Within DFT (LDA), V2MnOs2 in I4mm (remark: doubtful: it includes the strain energy of another functional's geometry) is found to have a mixing enthalpy with respect to I4/mmm V₂Mn₃ and I4/mmm V₂Os₃ of -43.46 meV per atom.